First-principles data

## In-substituted wurtzite GaN (16.7% cation-site substitution), (0001) epitaxial film, +3% biaxial strain, alloy modeled by one Ga₄₀In₈N₄₈ SQS
r2SCAN+rVV10 results
remark: not checked against measurements
electromechanical coupling kt²: 5.1 %

## unimolecular decomposition TiOBr₂⁻ → Br + TiOBr⁻ in vacuum
ωB97M-V//ωB97X-D3(BJ) results
remark: not checked against measurements
dissociation energy at 0 K: 4.92 eV